First-principles data

LaYCoIn (Cmc21, No. 36); r2SCAN; mean Y–neighbor distance (2 nearest neighbors) 2.781 Å
Y2Fe2CSi2 (C2/m, No. 12); r2SCAN; mean Y–neighbor distance (2 nearest neighbors) 2.564 Å
YSc5C2 (C2/m, No. 12); r2SCAN; mean Y–neighbor distance (2 nearest neighbors) 2.500 Å; mean Sc–neighbor distance (2 nearest neighbors) 2.281 Å
Y3Sc3C2 (C2); r2SCAN; mean Y–neighbor distance (2 nearest neighbors) 2.493 Å; mean Sc–neighbor distance (2 nearest neighbors) 2.279 Å
La3Y2ScO6 (C2/m, No. 12); r2SCAN; mean Y–neighbor distance (2 nearest neighbors) 2.157 Å; mean Sc–neighbor distance (2 nearest neighbors) 2.034 Å